Simulation summary

## interstitial O at the asymmetric 64° grain boundary (8 -9 1 12)/(3 2 -5 -18) in hcp Ru, site ranked 99 of 159 from the most stable by a learned potential, 0.8 solute atoms per nm²
RPBE results
remark: not checked against measurements
segregation energy from its most stable site in bulk Ru (negative if bound): -0.63 eV